- α-cristobalite SiO2 cut along the (101) plane and hydroxylated to 4.9 Q³ Si–OH groups per nm², etch step (*O)2SnF2 + HF(g) + H2O(g) → (*O)SnF3···*OH + H2O(g) (HF adding across the Sn-O back bond, with H2O as the proton's relay; once the site has reacted with 1 HF; Sn in place of the reacting Si atom; the site also has a dative bond to *OH), 1.63 nm² cell: HSE06-D3(BJ)//r2SCAN+rVV10 (remark: r2SCAN+rVV10 missed its lab check on barriers; a barrierless path may exist; a higher saddle may lie on the way; the saddle covers only a later part of the step) intrinsic activation barrier (referenced to the adsorbed reactants) 0.51 eV